Task: estimate the DFT (r2SCAN) result for NiAs-type SnCu [#194] (remark: not checked against measurements).
Answer: ρ₀λ product along a (constant mean free path approximation) 8.77 ×10⁻¹⁶ Ω m², (ρ₀λ)_c, constant mean free path 10.3 ×10⁻¹⁶ Ω m² and (ρ₀λ)_avg, average over transport directions, constant mean free path 9.22 ×10⁻¹⁶ Ω m²

Task: estimate the r2SCAN+SOC result for tetragonal MgY2Ge2 [#127] (relaxed using the r2SCAN functional).
Answer: ρ₀λ product along a (constant mean free path approximation) 47.0 ×10⁻¹⁶ Ω m², (ρ₀λ)_c, constant mean free path 23.8 ×10⁻¹⁶ Ω m² and resistivity × mean free path (constant MFP, based on direction-averaged conductivity) 35.5 ×10⁻¹⁶ Ω m²

Q: What does DFT (r2SCAN) give for monoclinic Bi6AgS9 [#12] (after r2SCAN structural relaxation, unit cell with b < a < c) (remark: without dispersion, so weakly bound layers or chains may lie too far apart)?
A: The resistivity × mean free path (constant MFP, based on direction-averaged conductivity) is 66.8 ×10⁻¹⁶ Ω m².

Q: What does r2SCAN+SOC give for fluorite-type PtAl2 [Fm-3m] (r2SCAN structure)?
A: The resistivity–mean free path product, constant-λ approximation is 8.59 ×10⁻¹⁶ Ω m².

Q: What does DFT (r2SCAN) give for orthorhombic Pb5Rh4 [#69] (relaxed using the r2SCAN functional, a the shortest axis and c the longest)?
A: The ρ₀λ product along a (constant mean free path approximation) is 34.4 ×10⁻¹⁶ Ω m², the b-axis ρ₀λ figure of merit in the constant-mean-free-path approximation is 35.3 ×10⁻¹⁶ Ω m², the (ρ₀λ)_c, constant mean free path is 18.3 ×10⁻¹⁶ Ω m² and the resistivity × mean free path (constant MFP, based on direction-averaged conductivity) is 26.8 ×10⁻¹⁶ Ω m².

Q: What does hybrid DFT (HSE06) give for potarite (HgPd) [#123] (relaxed using the r2SCAN functional)?
A: The ρ₀λ product along a (constant mean free path approximation) is 15.0 ×10⁻¹⁶ Ω m², the (ρ₀λ)_c, constant mean free path is 9.43 ×10⁻¹⁶ Ω m² and the resistivity × mean free path (constant MFP, based on direction-averaged conductivity) is 12.5 ×10⁻¹⁶ Ω m².

Q: What does hybrid DFT (HSE06) give for Rh2P [Fm-3m] (r2SCAN structure)?
A: The resistivity–mean free path product, constant-λ approximation is 9.66 ×10⁻¹⁶ Ω m².

Q: What does DFT (PBEsol) give for orthorhombic Ga2Rh5As [#55] (r2SCAN cell and atomic positions, with b > a > c)?
A: The ρ₀λ product along a (constant mean free path approximation) is 19.1 ×10⁻¹⁶ Ω m², the b-axis ρ₀λ figure of merit in the constant-mean-free-path approximation is 20.9 ×10⁻¹⁶ Ω m², the (ρ₀λ)_c, constant mean free path is 14.2 ×10⁻¹⁶ Ω m² and the resistivity × mean free path (constant MFP, based on direction-averaged conductivity) is 17.6 ×10⁻¹⁶ Ω m².

Q: What does hybrid DFT (HSE06) give for Bi5Cu4S10 [C2/m] (r2SCAN structure, axes b < c < a)?
A: The resistivity × mean free path (constant MFP, based on direction-averaged conductivity) is 69.8 ×10⁻¹⁶ Ω m².

Task: estimate the DFT (r2SCAN) result for hexagonal SnRhHf [#189] (relaxed using the r2SCAN functional).
Answer: ρ₀λ product along a (constant mean free path approximation) 329 ×10⁻¹⁶ Ω m², (ρ₀λ)_c, constant mean free path 10.4 ×10⁻¹⁶ Ω m² and resistivity × mean free path (constant MFP, based on direction-averaged conductivity) 29.3 ×10⁻¹⁶ Ω m²

Task: estimate the hybrid DFT (HSE06) result for hexagonal Rh3LuB2 [#191] (remark: not checked against measurements).
Answer: ρ₀λ product along a (constant mean free path approximation) 31.1 ×10⁻¹⁶ Ω m², (ρ₀λ)_c, constant mean free path 5.69 ×10⁻¹⁶ Ω m² and (ρ₀λ)_avg, average over transport directions, constant mean free path 12.5 ×10⁻¹⁶ Ω m²

Q: What does LAK give for NiAs-type SnIr [#194] (remark: not checked against measurements)?
A: The ρ₀λ product along a (constant mean free path approximation) is 10.0 ×10⁻¹⁶ Ω m², the (ρ₀λ)_c, constant mean free path is 14.4 ×10⁻¹⁶ Ω m² and the (ρ₀λ)_avg, average over transport directions, constant mean free path is 11.2 ×10⁻¹⁶ Ω m².

Q: What does DFT (r2SCAN) give for tetragonal Ta3B2 [#127] (remark: not checked against measurements)?
A: The ρ₀λ product along a (constant mean free path approximation) is 18.1 ×10⁻¹⁶ Ω m², the (ρ₀λ)_c, constant mean free path is 11.4 ×10⁻¹⁶ Ω m² and the (ρ₀λ)_avg, average over transport directions, constant mean free path is 15.1 ×10⁻¹⁶ Ω m².

Q: What does r2SCAN+SOC give for NiAs-type SnAu (remark: not checked against measurements)?
A: The ρ₀λ product along a (constant mean free path approximation) is 10.8 ×10⁻¹⁶ Ω m², the (ρ₀λ)_c, constant mean free path is 13.2 ×10⁻¹⁶ Ω m² and the (ρ₀λ)_avg, average over transport directions, constant mean free path is 11.5 ×10⁻¹⁶ Ω m².

Q: What does LAK give for orthorhombic Cu4Y3Si4 [#71] (relaxed using the r2SCAN functional, a the shortest axis and c the longest)?
A: The ρ₀λ product along a (constant mean free path approximation) is 21.7 ×10⁻¹⁶ Ω m², the b-axis ρ₀λ figure of merit in the constant-mean-free-path approximation is 30.4 ×10⁻¹⁶ Ω m², the (ρ₀λ)_c, constant mean free path is 50.1 ×10⁻¹⁶ Ω m² and the resistivity × mean free path (constant MFP, based on direction-averaged conductivity) is 30.3 ×10⁻¹⁶ Ω m².

Task: estimate the DFT (r2SCAN) result for SrSn4 [Cmcm] (r2SCAN structure, axes a < c < b).
Answer: ρ₀λ product along a (constant mean free path approximation) 11.8 ×10⁻¹⁶ Ω m², b-axis ρ₀λ figure of merit in the constant-mean-free-path approximation 16.3 ×10⁻¹⁶ Ω m², (ρ₀λ)_c, constant mean free path 17.1 ×10⁻¹⁶ Ω m² and resistivity × mean free path (constant MFP, based on direction-averaged conductivity) 14.7 ×10⁻¹⁶ Ω m²

Q: What does DFT (PBEsol) give for cubic RhTe2 [#205] (relaxed using the r2SCAN functional)?
A: The resistivity–mean free path product, constant-λ approximation is 14.6 ×10⁻¹⁶ Ω m².

Q: What does LAK give for Pt3Ga [I4/mcm] (r2SCAN structure) (remark: the lattice has imaginary phonons at 295 K in one or more functionals)?
A: The ρ₀λ product along a (constant mean free path approximation) is 12.1 ×10⁻¹⁶ Ω m², the (ρ₀λ)_c, constant mean free path is 15.3 ×10⁻¹⁶ Ω m² and the resistivity × mean free path (constant MFP, based on direction-averaged conductivity) is 13.0 ×10⁻¹⁶ Ω m².

Q: What does LAK give for orthorhombic Pt3Nb [#59] (after r2SCAN structural relaxation, unit cell with a < c < b)?
A: The ρ₀λ product along a (constant mean free path approximation) is 12.9 ×10⁻¹⁶ Ω m², the b-axis ρ₀λ figure of merit in the constant-mean-free-path approximation is 11.9 ×10⁻¹⁶ Ω m², the (ρ₀λ)_c, constant mean free path is 27.9 ×10⁻¹⁶ Ω m² and the resistivity × mean free path (constant MFP, based on direction-averaged conductivity) is 15.2 ×10⁻¹⁶ Ω m².

Task: estimate the hybrid DFT (HSE06) result for TaBe3 [R-3m] (r2SCAN structure).
Answer: ρ₀λ product along a (constant mean free path approximation) 17.5 ×10⁻¹⁶ Ω m², (ρ₀λ)_c, constant mean free path 21.8 ×10⁻¹⁶ Ω m² and resistivity × mean free path (constant MFP, based on direction-averaged conductivity) 18.7 ×10⁻¹⁶ Ω m²

Task: estimate the LAK result for tetragonal SnNi2Hf2 [#127] (remark: not checked against measurements; the lattice has imaginary phonons at 295 K in one or more functionals).
Answer: ρ₀λ product along a (constant mean free path approximation) 42.4 ×10⁻¹⁶ Ω m², (ρ₀λ)_c, constant mean free path 7.96 ×10⁻¹⁶ Ω m² and (ρ₀λ)_avg, average over transport directions, constant mean free path 17.4 ×10⁻¹⁶ Ω m²

Q: What does LAK give for hexagonal Ir3ZrB4 [#176] (relaxed using the r2SCAN functional)?
A: The ρ₀λ product along a (constant mean free path approximation) is 28.4 ×10⁻¹⁶ Ω m², the (ρ₀λ)_c, constant mean free path is 11.7 ×10⁻¹⁶ Ω m² and the resistivity × mean free path (constant MFP, based on direction-averaged conductivity) is 19.2 ×10⁻¹⁶ Ω m².

Q: What does RPBE give for L12 Ni3Si (remark: not checked against measurements)?
A: The resistivity–mean free path product, constant-λ approximation is 27.4 ×10⁻¹⁶ Ω m².

Task: estimate the LAK result for TiCuSi [Pnma] (r2SCAN structure, axes b < a < c).
Answer: ρ₀λ product along a (constant mean free path approximation) 13.2 ×10⁻¹⁶ Ω m², b-axis ρ₀λ figure of merit in the constant-mean-free-path approximation 23.1 ×10⁻¹⁶ Ω m², (ρ₀λ)_c, constant mean free path 23.4 ×10⁻¹⁶ Ω m² and resistivity × mean free path (constant MFP, based on direction-averaged conductivity) 18.5 ×10⁻¹⁶ Ω m²